Task: estimate the RPBE//rev-vdW-DF2 result for SiHCl3(ads) → SiHCl2(ads) + Cl(ads) on TaSi2(10-12) (Si termination, Si precoverage 11.8 nm⁻²) (periodic surface cell of 1.53 square nanometres) (remark: the clean surface's value is doubtful).
Answer: change in transition-state energy from the clean surface, with both energies relative to the gas 0.42 eV

Task: estimate the r2SCAN-D4//ωB97X-D3(BJ) result for the gas-phase dissociative ionization e⁻ + Co(CO)(NO)(py) → Co(CO)(NO) + pyridine⁺ + 2 e⁻ (py: pyridine) (remark: not checked against measurements).
Answer: thermodynamic threshold (T = 0 K) 10.33 eV

Task: estimate the r2SCAN+rVV10 result for a C atom (bonded to N and 3 C; C-N 1.48 Å, C-C 1.52 to 1.53 Å) of intact adsorbed SiH2(NHtBu)2 on bare Si(100), with buckled dimers (p(2×2)) (coverage 0.42 per nm²) (remark: at best metastable, as a reacted form is lower).
Answer: z − z(top heavy atom of the adsorbate-free surface) 2.9 Å

Q: What does harmonic transition-state theory on rev-vdW-DF2 give for the reaction Mo((CH3)3CN)2(N(CH3)2)2* → Mo((CH3)3CN)2(N(CH3)2)* + N(CH3)2* on Mo(110) precovered with 2.3 (CH3)3CN per nm² (1.75 nm² cell) (remark: this method missed its lab check on clean surfaces' barriers; may be too fast, as any rise to the separated fragments isn't counted)?
A: The log₁₀ of the forward rate constant k_f (s⁻¹) at 200 °C is 8.0, the log₁₀ of the forward rate constant k_f (s⁻¹) at 300 °C is 8.9, the log₁₀ of the forward rate constant k_f (s⁻¹) at 400 °C is 9.5 and the decadic logarithm of the reactive sticking coefficient at 300 °C in the absence of blocking by the layer is -0.5.

Q: What does HSE06 on r2SCAN geometries give for an In atom (bonded to 6 O; 3.85 Å from the defect) at an O vacancy with one H 4.6 Å away (charge +1; as H on metal; the missing O was bonded to 1 In and 3 Zn; the metals nearest to the vacant site are Zn at 1.9 Å, Zn at 2.3 Å, In at 2.6 Å, Zn at 2.9 Å and Ga at 3.2 Å) in amorphous phase of InGaZnO4 (270 K/ps quench) (remark: such values missed their lab check, which had only other elements; a learned potential made the glass; includes a lasting rearrangement of the glass)?
A: The ¹¹⁵In NQCC (C_Q) is 267 MHz.

Q: What does rev-vdW-DF2 on r2SCAN+rVV10 geometries give for the reaction As-Se + NH3 → As-NH2 + H-Se of one molecule with one As-Se bond in amorphous As2Se3 (at one 2.46 Å bond picked for a low transition state, with the attacked As bonded to 3 Se, and the leaving Se to 2 As at an angle of 91° to the bond) (remark: barely checked against measurements; a learned potential made the glass; probably about 0.2 eV too low, to judge by coupled cluster on molecules)?
A: The ΔE‡ (relative to the separated gas molecule and glass) is 0.82 eV and the E_a (from the molecule's lowest state next to the bond) is 1.10 eV.

Q: What does r2SCAN with half a core hole give for an O atom (neighbours Ga at 1.91 Å (which has 5 O), Zn at 1.93 Å (4 O), Zn at 1.97 Å (5 O)) in a-In–Ga–Zn–O with cation ratio In:Ga:Zn = 2:1:2 (defect-free quenched configuration #6, spectral broadening 1 eV, measured ZnO peak used as the energy calibration standard) (remark: not checked against measurements; a learned potential made the glass)?
A: The O K-edge XAS peak cross-section (1st of 2 peaks) is 1.15 Mb and the σ_abs at O K-edge peak 2 of 2 is 0.62 Mb.

Q: What does hybrid DFT (HSE06) give for Ca incorporated on the La sublattice next to H in an interstitial position (Ca(La)–H(i)) in rhombohedral LaAlO3 (lowest formation energy configuration for each q) (remark: rough, as the host's stress is far from linear; not checked against measurements)?
A: The relaxation volume in charge state 0 is 1.1 Å3, the slope of the defect formation energy versus biaxial strain in the (001) plane (tensile positive) for charge state 0 is -38 meV/%, the minimum ∂E_form/∂ε over orientations, uniaxial tension along [100] with lateral relaxation, charge state 0 is -19 meV/% and the rate of change of the formation energy with uniaxial-stress tensile strain along [100], q = 0, highest value over orientations is -2 meV/%.

Q: What does LC-ωPBE-D3(BJ)/SMD//B3LYP-D4 with no outer waters and a literature proton hydration energy give for the deprotonation of aqueous [Hg(SO4)(H2O)5] to give [Hg(SO4)(OH)(H2O)2]⁻, 2 H2O and H⁺ (ligand, in any protonation state: sulfate) (remark: the same calculation in ωB97M-V/SMD missed its lab check; the method's mean absolute error on like measurements is 4.1 log units)?
A: The dissociation constant (pKa, 25 °C) is -1.0.

Task: estimate the hybrid DFT (HSE06) result for F incorporated on the N sublattice next to P incorporated on the N sublattice (F(N)–P(N)) in α-GaN (charge +1, spin 1/2, about C1 symmetry, nucleus: F with 3 Ga at 1.99 to 2.29 Å, part of the defect, 2.53 Å from the atom with the most spin) (remark: this charge is never the stable one; in a test radical the isotropic part was over 25% off the all-electron value).
Answer: smallest-magnitude principal value of the ¹⁹F hyperfine tensor 989 MHz, ¹⁹F principal hyperfine coupling constant (intermediate in magnitude) 993 MHz, largest-magnitude ¹⁹F HFC tensor principal component 1299 MHz and core-polarization contribution to the isotropic ¹⁹F hyperfine constant -48.5 MHz

Task: estimate the hybrid DFT (HSE06) result for an O vacancy with added H near the interface of Al2O3 on GaN(0001) (4.8 Å into the amorphous Al2O3 from interface 1, the Ga face, (0001), of GaN against Al2O3) (remark: one site in one model; not checked against measurements).
Answer: energy gained by binding H, relative to interstitial H 5.1 Å into a-Al2O3, for E_F at the GaN conduction-band edge 0.05 eV

Q: What does hybrid DFT (HSE06) give for Sc on Hf's site in HfSiO4 in I41/amd (charge 0, spin 1/2, about C1 symmetry, nucleus: O with 1 Si at 1.67 Å, 1 Hf at 2.16 Å and 1 Sc at 2.71 Å, with the most spin) (remark: a lower, rearranged state exists)?
A: The l = 1 component of the spin population in the atom's PAW sphere is 0.556 electrons.